- potassium hydrosulfide (space group Pmc2₁, No. 26), Se at the S position (Se_S) (site 2 of 2), 1 in 8: GW (G₀W₀@r2SCAN) theoretical maximum gap around the Fermi energy 5.588 eV, theoretical energy gap between occupied and unoccupied states 5.588 eV
- LiCa₄B₃N₆ (space group Im3̄m, No. 229), Ge at the B position (Ge_B), 1 in 6: B1WC theoretical maximum gap around the Fermi energy 1.425 eV, theoretical energy gap between occupied and unoccupied states 1.425 eV, net spin magnetisation per cell 1 μ_B, largest atomic spin magnetic moment 0.200 μ_B